Calculated properties

[a mean-field microkinetic model on r2SCAN+rVV10//rev-vdW-DF2 (worse than guessing on published processes)] thermal ALD of iridium films on Ir(111) from Ir(CH2CHCH2)(CO)3, with CH3CH2OH as the second reactant, doses: 10 Pa for 2 s then 100 Pa for 10 s, with 5 s purges (remark: this model missed its lab check; the model has no sink for the precursor's carbon, so any that stays limits growth; unlimited, CVD-like growth from an endless supply of gas, with solid C favoured): net number of Ir atoms deposited per unit area per cycle at 200 °C = 95 atoms/nm², net number of Ir atoms deposited per unit area per cycle at 300 °C = 2.1 atoms/nm², net number of Ir atoms deposited per unit area per cycle at 400 °C = 210 atoms/nm²